Computed values

Crystal; Space group; Method; Polycrystalline longitudinal sound velocity [km/s]; Transverse wave speed c_T in a polycrystalline solid [km/s]; Θ_D (elastic) [K]
hexagonal Sc₆Se₅S; P6̄2m, No. 189; DFT-PBEsol; 5.760; 3.290; 404.9